The calcium-vacancy pair (Ca_{Ga}–V_{O}) in beta-Ga2O3 (charge 0, spin 1/2, on the O site with 3 Ga at a mean 1.91 Å and the Ga site with 6 O at a mean 2.00 Å, about C1 symmetry, nucleus: O with 3 Ga at 1.83 to 1.95 Å, 1.83 Å from the atom with the most spin) was studied in r2SCAN on HSE06 geometries (remark: this charge is never the stable one), where its ¹⁷O quadrupolar coupling constant C_Q equals 6.55 MHz and its site spin magnetisation (Voronoi-cell integration) equals 0.067 electrons. The band of the antisymmetric C-H stretch of CH2 bonded to two C (mixed with the antisymmetric C-H stretch of CH3 bonded to C; antisymmetric C-H stretch of CH2 bonded to C and Si; one mode per cell) at the reacting site after the step O-H* + Si(nPr)(OMe)3 → O-Si(nPr)(OMe)2* + MeOH on α-cristobalite SiO2(101) with 4.9 single silanols per nm² (1.6 nm² cell) was studied in r2SCAN+rVV10 (remark: not checked against measurements; the product may have lower forms), where its per-cell infrared absorption intensity for light polarized normal to the surface equals 2.2 km/mol. The band of the antisymmetric N-C stretch of CH3 bonded to N (mixed with the rock of CH3 bonded to N; 3 modes per cell) at the reacting site after the step C-H* + Hf(NMe2)4 → C-Hf(NMe2)3* + HNMe2 on diamond(111), with one H on each top C atom (0.9 nm² cell) was studied in PBEsol (remark: the product may have lower forms), where its mean internuclear distance r of the bonds taking part in the stretch equals 1.445 Å. a supported Bi_3 cluster on 1L SnS2 (1T polytype) (lowest total energy among the structures sampled, no cluster-surface reaction) was studied in r2SCAN+rVV10 (remark: this method missed its lab check), where its per-atom atomisation energy of the adsorbed cluster into gas-phase atoms, leaving the clean slab equals 1.85 eV. Within r2SCAN, phosphorus volume diffusion in crystalline fcc iridium (remark: this method missed its lab check) is found to have a relative stability of substitutional P (energy above the lowest-energy P state there) of 0.00 eV and an energy of the P–vacancy complex on Ir sites above the most stable P configuration there of 0.58 eV. Li on Al's site next to Li on Al's site in wurtzite AlN [P63mc] (in its lowest form at each charge) was studied in DD-r2SCAN (remark: the spin is unsure; the pair may not be bound; its two charges lie on unlike sites or axes; not checked against measurements), where its E(−2/−1) - E_VBM equals 1.77 eV, its dε(-1/-2)/dP, referenced to the VBM equals -7 meV/GPa and its d[E_C − ε(-1/-2)]/dP equals 51 meV/GPa. Within B3LYP-D4/C-PCM, the first transition state in the aqueous cleavage of the Si-N bond of SiF3-NHSiH3 (a cluster model of silicon nitride) by water (2 further explicit waters, in pure water, associative path; at this point: Si-O forms) is found to have a Si–N(leaving group) distance of 1.674 Å, a magnitude of the imaginary frequency ν‡ of 35 cm^-1, an internuclear distance of the nascent Si–O bond of 3.023 Å and an angle between the forming bond and the leaving-group bond of 70 °. the gas-phase dissociative electron attachment e⁻ + TeMe(NHtBu) → TeMe + NHtBu⁻ was studied in PBE0-D3(BJ)//ωB97X-D3(BJ) (remark: not checked against measurements), where its reaction threshold energy from thermochemistry at 0 K equals 1.36 eV. Arsenic at an interstitial site in GaP was studied in DD-RSH-CAM (remark: a lower state may be missing; the guest may have taken a host atom's site; this method missed its lab check), where its E(0/+1) - E_VBM equals 0.79 eV and its E_CBM - E(0/+1) equals 1.53 eV. Within PBE0-D3(BJ)//ωB97X-D3(BJ), the gas-phase dissociative electron attachment e⁻ + MnCp(CO)(N2) → Mn(CO)(N2) + Cp⁻ (remark: not checked against measurements; a ground state's spin is unsure) is found to have a reaction threshold energy from thermochemistry at 0 K of 1.48 eV. Within r2SCAN+rVV10, a gain peak (mostly the symmetric C-H stretch of CH3 bonded to Si) in the infrared difference spectrum (after less before, reacting groups only, field normal to the surface, 20 cm-1 line width) of the step SiMe3(NMe2) → SiMe3* + NMe2* on Al(111) with no preadsorbed species (simulation cell of 1.1 nm²) (remark: not checked against measurements; the product may have lower forms) is found to have an infrared intensity per cell of a single line as high as the gain peak of 12 km/mol. O at an interstitial site in amorphous In-Ga-Zn oxide (In:Ga:Zn = 1:1:2 at. ratio) (site hosting a peroxide anion at net defect charge 0, cation–O distances 1.93 Å (Ga) and 2.04 Å (Zn) for one atom, 1.89 Å (Ga) and 1.97 Å (Zn) for the other) was studied in DD-PBE0 (remark: a learned potential made the glass; not checked against measurements, and a related check on crystals missed; a single hole may be bound too weakly; one site in one model; includes a lasting rearrangement of the glass), where its E_CBM - E(−1/0) equals 1.50 eV and its E(−1/0) - E_VBM equals 1.91 eV. Within HSE06 on r2SCAN geometries, an O atom (bonded to 3 In and 1 Zn; 3.73 Å from the defect) at an O vacancy holding one H (charge +1; as H on metal; the missing O was bonded to 2 In and 2 Zn; nearest metals Zn at 1.8 Å, Zn at 2.0 Å, In at 2.1 Å, In at 3.0 Å and In at 3.7 Å) in amorphous ternary oxide containing indium and zinc in a mole ratio of 2 to 1 (remark: such values missed their lab check; a learned potential made the glass; includes a lasting rearrangement of the glass; the sign means little, as η is near 1) is found to have a nuclear quadrupole coupling constant C_Q of ¹⁷O of -2.81 MHz. Within rev-vdW-DF2, subsurface nitrogen occupying an interstitial position in Si-terminated NbSi2(10-12) (energetically most favourable site up to 2.15 Å into the slab, at 1.0 N atoms per square nanometre) is found to have a maximal displacement magnitude among host atoms of 0.72 Å and a deformation energy E_def of the host lattice of 0.98 eV. A Hf atom (bonded to 4 I, and to 3 Si and 4 Ni of the surface) of intact adsorbed HfI4 on bare NiSi(010), in the setting Pnma, whose b is the shortest axis (coverage 0.89 per nm²) was studied in r2SCAN ΔSCF on r2SCAN+rVV10 geometries (remark: its lab check passed, but had no case like this; the thin slab distorts; the surface is metastable, as it has a lower form; partly dissociated, with a bond stretched by over 18%; its calibration, in a metal, may not carry over; at best metastable, as a reacted form is lower; less sure for a transition metal in a compound), where its binding energy of the Hf 4f7/2 photoemission line (zero at the Fermi level, calibrated using one measured line) equals 15.42 eV. Tungsten at an interstitial site in MgSe2Zn [P-4m2, No. 115] (atomically ordered alloy) was studied in HSE06, where its closest tungsten–selenium distance, charge state +3 equals 2.69 Å, its closest tungsten–zinc distance, charge state +2 equals 2.60 Å, its closest tungsten–zinc distance, charge state +1 equals 2.60 Å and its closest tungsten–zinc distance, charge state 0 equals 2.57 Å.